Calculated properties

Task: estimate the MACE-MPA-0 (machine-learned potential) result for H substituting for O in KTlO2 [R-3m] (1 in 26).
Answer: substitution energy E_sub 2.52 eV

Q: What does rev-vdW-DF2 give for Ta(Zr) in Zr₂PdAl [P4/mmm] (1 in 16) (remark: doubtful: it includes the strain energy of another functional's geometry)?
A: The substitution energy E_sub is 0.72 eV.

Task: estimate the PBEsol result for S substituting for Cl in Tl2TiFCl4 [P4/mmm] (1 in 16).
Answer: substitution energy E_sub 0.81 eV

Q: What does r²SCAN give for Bi(Ge) in Ni₅GeSi [P4/mmm] (1 in 4)?
A: The substitution energy E_sub is 1.90 eV.